{"formula": "a-In-Ga-O (cation ratio In:Ga = 1:2)", "case": "O atom (bonded to 2 In and 1 Ga; 3.20 Å from the defect) at interstitial H (charge +1; as a hydroxyl; nearest metals Ga at 2.5 Å, In at 2.9 Å, In at 2.9 Å, Ga at 3.0 Å and Ga at 3.2 Å)", "xc": "LAK on r2SCAN geometries", "remark": "such values missed their lab check; a learned potential made the glass; the structure isn't a minimum in HSE06", "quadrupole coupling C_Q of ¹⁷O [MHz]": 5.25}